{"formula": "Ta₂ScYO₈", "sg": "No. 3", "xc": "LDA", "E_f [eV/atom]": -3.68}
{"formula": "AlNbTiC", "sg": "No. 164", "case": "neutral interstitial C (Cᵢ), calculated in a cell of 32 atoms", "xc": "GGA-PBE", "electronic DOS in a window of about ±0.4 eV centered on the Fermi energy [states/eV per atom]": 0.388}
{"formula": "wurtzite boron monophosphide(10-10)", "sg": "No. 186", "case": "8.3 Å thick film", "xc": "PBE+D3(BJ)", "electron affinity [eV]": 4.44}
{"formula": "Sb₃Se₈", "sg": "No. 148", "xc": "GGA-PBEsol", "electronic DOS in a window of about ±0.4 eV centered on the Fermi energy [states/eV per atom]": 0.378}
{"formula": "elemental silicon(001)", "case": "d_slab = 20.5 Å, hydrogen termination", "xc": "GGA-PBE", "electron affinity [eV]": 3.97}
{"formula": "Zn₅S₃Se₂", "sg": "No. 8", "case": "neutral Zn-site vacancy (V_Zn) (site 4 of 5), 30-atom cell, μ_i = μ_i(pure element)", "xc": "SevenNet-l3i5 (machine-learned potential)", "formation energy [eV]": 3.52}
{"formula": "Ta₂Se₅", "sg": "No. 55", "xc": "GGA-PBEsol", "lattice parameter along the a axis [angstrom]": 6.180, "unit cell dimension b [angstrom]": 15.99, "cell parameter along the c axis [angstrom]": 3.972}
{"formula": "Hg3Li", "sg": "P63/mmc", "case": "neutral Li-on-Hg antisite, 24-atom cell, Li-rich", "xc": "r2SCAN+SOC", "remark": "doubtful: it includes the strain energy of another functional's geometry", "formation energy [eV]": -0.68}
{"formula": "Sn₂Ag₃Li₃", "sg": "No. 47", "case": "Zn substituting for Ag (Zn_Ag) (site 1 of 3), 16.7% Zn doping", "xc": "rSCAN", "electronic DOS in a window of about ±0.4 eV centered on the Fermi energy [states/eV per atom]": 0.292}
{"formula": "rock-salt silver monochloride(001)", "case": "11.2 Å thick film", "xc": "GGA-PBE", "ionization energy [eV]": 5.63, "observed": "AgCl (Fm-3m): ionisation energy = 6 eV (photoemission threshold)"}
{"formula": "Pb₂Si₃Ge₅", "sg": "No. 119", "xc": "MACE-MPA-0 (machine-learned potential)", "mean atomic volume [Å³ per atom]": 25.2}
{"formula": "PbSiAsSb", "sg": "R3m", "case": "sheet, 1 layer", "xc": "MS2", "remark": "doubtful", "ionization energy [eV]": 5.05}
{"formula": "MoAsF", "sg": "R3m", "case": "sheet, 3 layers", "xc": "LAK", "calculated min. direct gap [eV]": 1.284}
{"formula": "4H-germanium(0001)", "case": "d_slab = 6.7 Å, hydrogen termination", "xc": "PW91", "calculated min. direct gap [eV]": 0.542}
{"formula": "Au₂PtAg₃", "sg": "No. 5", "xc": "EAM (force field)", "transverse sound velocity v_t of the polycrystalline aggregate [km/s]": 1.549, "Θ_D (elastic) [K]": 205.9}
{"formula": "Ga₃As₂Sb(11-20)", "sg": "No. 156", "case": "8.2 Å thick film", "xc": "GGA-PBEsol", "calculated bandgap [eV]": 0.79}